{"compound": "α-cristobalite SiO2(101) with 4.9 single silanols per nm²", "system": "band of the Si-O stretch of OH bonded to Hf and Si (one mode per cell) at the reacting site before the step O-HfCl3* + H → O-HfCl2* + HCl (earlier: HfCl4 binds at O-H and loses Cl as HCl), 1.6 nm² cell", "method": "DFT-PBEsol", "remark": "not checked against measurements; less sure, as it couples to atoms that were held", "IR intensity per cell with the field normal to the surface [km/mol]": 31}